Computed values

DFT (r2SCAN) gives the (010) surface of TaWMo3 in Cm (8.9 Å film) a mean nearest-neighbour distance of 2.665 angstrom, a film thickness t from the outermost nuclear positions of 6.754 angstrom and a shortest interatomic distance of 2.639 angstrom.
DFT (r2SCAN) predicts that SrCaMg$_{4}$O$_{6}$ in C2/m, no. 12 has a density ρ of 3.765 g/cm3, a mean nearest-neighbour distance of 2.101 angstrom, a lattice constant a of 5.260 angstrom, a length of lattice vector b of 10.49 angstrom, a c-axis length of 5.260 angstrom and a β (conventional cell) of 102.9 °.
DFT (r2SCAN) predicts that substitutional Ru on the Fe site (Ru$_{\mathrm{Fe}}$) in SrFe$_{2}$In$_{3}$ in Cmcm, no. 63 (site fraction 1/8) (remark: not the ground state) has a lattice constant a of 11.09 angstrom, a length of lattice vector b of 9.036 angstrom, a c-axis length of 5.467 angstrom, an average of the 8 shortest interatomic distances from the doping site of 2.750 angstrom and a ΔV/V (per-atom volumes) of 0.070 %.
DFT (r2SCAN) predicts that the (111) surface of NbW in Fd-3m (11.1 Å film) has a specific surface energy of 3.1 J/m².
DFT (PBEsol) gives the (10-10) surface of TiNbNi2Zn2 in P-3m1 (14.7 Å film) an electron work function of 4.9 eV.
HSE06+D3(BJ) gives Nb₂TeSeS₂ in Pm, No. 6 (remark: doubtful: it includes the strain energy of another functional's geometry) a formation energy per atom of -0.9 eV/atom.
DFT (r2SCAN) predicts that the (110) face of MnCoO$_{4}$ in Imma, no. 74 (4.0 Å thin film) (remark: doubtful) has a total magnetic moment per atom of 0.3 μ_B/atom.
WC predicts that a neutral Ge vacancy in SnGeSi in P-3m1 (24-atom cell, from the pure elements) (remark: doubtful: it includes the strain energy of another functional's geometry) has a defect formation energy of -0.3 eV.